Calculated properties

Calculations on P substituting for Zn in orthorhombic perovskite ZnGeO$_{3}$ (doped with 25% phosphorus) with LDA yield a net μ$_{spin}$ per cell of 0.915 Bohr magnetons and a maximum local spin moment of 0.402 Bohr magnetons.
With PBEsol, we obtain for Al substituting for B in rhombohedral MnB$_{2}$TiO$_{6}$ (R$\bar{3}$, no. 148) (doped with 25% aluminum) a net μ$_{spin}$ per cell of 10 Bohr magnetons and a maximum local spin moment of 4.231 Bohr magnetons.
Calculations on a neutral Cd-on-In antisite (6-fold site) in monoclinic Cd$_{3}$In$_{2}$GeO$_{8}$ (Cm, no. 8) (28-atom supercell) with PBEsol (remark: doubtful) yield a net μ$_{spin}$ per cell of 0.999 Bohr magnetons.
With r2SCAN+D3(BJ)-ATM, we obtain for As substituting for S (site 2 of 7) in monoclinic Ag$_{4}$CdGe$_{2}$S$_{7}$ (Cc, no. 9) (1 in every 14 substituted) a net μ$_{spin}$ per cell of 1 Bohr magnetons and a maximum local spin moment of 0.283 Bohr magnetons.
Calculations on Nb substituting for Hf in Hf2TiGeO8 (P2/m) (1 in 4) with PBEsol (remark: doubtful) yield a net μ$_{spin}$ per cell of 0.370 Bohr magnetons and a maximum local spin moment of 0.108 Bohr magnetons.
Calculations on Re substituting for Ge in Ag2CdGeS4 (Pmn21) (1 in 4) with r2SCAN+rVV10 yield a net μ$_{spin}$ per cell of 1 Bohr magnetons and a maximum local spin moment of 0.504 Bohr magnetons.
Calculations on a neutral Ag vacancy in K2NaAg3C6N6 (P-31m) (36-atom cell) with PBEsol+D3(BJ) yield a net μ$_{spin}$ per cell of 1 Bohr magnetons and a maximum local spin moment of 0.201 Bohr magnetons.
Calculations on Te substituting for Sc in rhombohedral ScCuO$_{2}$ (1 in every 7 substituted) with TM yield a net μ$_{spin}$ per cell of 0.999 Bohr magnetons and a maximum local spin moment of 0.324 Bohr magnetons.
With PBEsol, we obtain for a neutral Cd vacancy defect in orthorhombic ordered Cd$_{0.5}$Zn$_{0.5}$Se (Pmn2$_{1}$, no. 31) (32-atom supercell) (remark: doubtful) a net μ$_{spin}$ per cell of 0.149 Bohr magnetons and a maximum local spin moment of 0.015 Bohr magnetons.
With r2SCAN+rVV10, we obtain for Pb substituting for Ga in monoclinic TiGa$_{2}$F$_{8}$ (C2/m, no. 12) (1 in every 6 substituted) a net μ$_{spin}$ per cell of 1 Bohr magnetons and a maximum local spin moment of 0.493 Bohr magnetons.
With r²SCAN, we obtain for S substituting for O in cubic Ni$_{2}$SiO$_{4}$ (Fd$\bar{3}$m, no. 227) (1 in every 16 substituted) a net μ$_{spin}$ per cell of 16 Bohr magnetons and a maximum local spin moment of 1.697 Bohr magnetons.
Calculations on Zr substituting for Sc in orthorhombic NaScP$_{2}$S$_{6}$ (Fdd2, no. 43) (1 in every 4 substituted) with optPBE-vdW yield a net μ$_{spin}$ per cell of 0.998 Bohr magnetons and a maximum local spin moment of 0.511 Bohr magnetons.
Calculations on Bi substituting for Te (site 7 of 8) in MgCd6HgTe8 (Pm) (1 in 16) with PBEsol (remark: doubtful: the moment doesn't fit the electron count, so bands are partly filled on this k-mesh) yield a net μ$_{spin}$ per cell of 0.556 Bohr magnetons and a maximum local spin moment of 0.135 Bohr magnetons.
Calculations on a neutral Si-on-Cu antisite in wurtzite-stannite Cu$_{2}$MnSiS$_{4}$ (32-atom supercell) with LDA yield a net μ$_{spin}$ per cell of 19 Bohr magnetons and a maximum local spin moment of 4.574 Bohr magnetons.
With PBEsol, we obtain for Se substituting for O (3-fold site) in rhombohedral MgNi$_{4}$O$_{8}$ (R$\bar{3}$m, no. 166) (1 in every 16 substituted) (remark: not the ground state; doubtful: the moment doesn't fit the electron count, so bands are partly filled on this k-mesh) a net μ$_{spin}$ per cell of 3.823 Bohr magnetons and a maximum local spin moment of 1.528 Bohr magnetons.
With r²SCAN, we obtain for the neutral Br vacancy (V$_\text{Br}$) (3-fold site) in ThCs$_2$Br$_5$I (I4mm) (36-atom cell) a net μ$_{spin}$ per cell of 1 Bohr magnetons and a maximum local spin moment of 0.370 Bohr magnetons.
With r²SCAN, we obtain for Te substituting for Cu in tetragonal SrCu$_{2}$O$_{2}$ (I4$_{1}$/amd, no. 141) (1 in every 12 substituted) (remark: doubtful) a net μ$_{spin}$ per cell of 0.500 Bohr magnetons and a maximum local spin moment of 0.083 Bohr magnetons.
Calculations on Sn substituting for P (4-fold site) in tetragonal CsCd$_{4}$P$_{3}$ (P4/mmm, no. 123) (1 in every 12 substituted) with HSE12s (remark: doubtful) yield a net μ$_{spin}$ per cell of 1 Bohr magnetons.
Calculations on Te substituting for Ag in orthorhombic AgC$_{2}$N$_{3}$ (Pnma, no. 62) (1 in every 8 substituted) with DSH (remark: doubtful) yield a net μ$_{spin}$ per cell of 1 Bohr magnetons.
Calculations on Sb substituting for Pb (site 2 of 2) in Pb2ZrTiO6 (R3m) (1 in 8) with r²SCAN yield a net μ$_{spin}$ per cell of 1 Bohr magnetons and a maximum local spin moment of 0.182 Bohr magnetons.
Calculations on Pb substituting for Mn in monoclinic Na$_{3}$Mn$_{2}$SbO$_{6}$ (C2/m, no. 12) (1 in every 6 substituted) with r2SCAN+rVV10 yield a net μ$_{spin}$ per cell of 5 Bohr magnetons and a maximum local spin moment of 4.386 Bohr magnetons.
Calculations on Os substituting for Re (site 2 of 3) in monoclinic Cs$_{4}$Re$_{6}$Se$_{13}$ (C2/c, no. 15) (1 in every 12 substituted) with SCAN yield a net μ$_{spin}$ per cell of 1 Bohr magnetons and a maximum local spin moment of 0.264 Bohr magnetons.
Calculations on a neutral Sb vacancy (8-fold site) in RbMg4Sb3 (R-3m) (32-atom cell) with r2SCAN+D3(BJ)-ATM (remark: doubtful) yield a net μ$_{spin}$ per cell of 1 Bohr magnetons.
Calculations on a neutral C vacancy defect (site 2 of 2) in cubic Si$_{8}$C$_{7}$Ge (F$\bar{4}$3m, no. 216) (64-atom supercell) with TPSS (remark: doubtful) yield a net μ$_{spin}$ per cell of 0.219 Bohr magnetons and a maximum local spin moment of 0.013 Bohr magnetons.